DFT results

We ran PET-MAD-S 1.6 (machine-learned potential) on Zr2N2O (I4/mmm, #139) and found that its C44 is 17.89 GPa, its Poisson's ratio from the Hill-averaged bulk and shear moduli is 0.377, its speed of sound (longitudinal, polycrystalline) is 6.771 km s⁻¹, its shear sound speed (polycrystalline) is 3.011 km s⁻¹ and its Debye temperature Θ_D from the average sound velocity is 387.5 K.